DFT results

Q: What does r2SCAN on HSE06 geometries give for a substitutional Al impurity at the In site complexed with a substitutional Mg impurity at the In site in cubic indium oxide (charge 0, spin 1/2, on the In site with 6 O at a mean 2.18 Å and the In site with 6 O at a mean 2.19 Å, about C1 symmetry, nucleus: In with 6 O at 2.12 to 2.26 Å, 2.26 Å from the atom with the most spin) (remark: a lower, rearranged state exists; the isotropic part lacks core polarization)?
A: The indium-115 isotropic HFC constant is -108 MHz and the b(¹¹⁵In) (A∥ = a + 2b) is -2.79 MHz.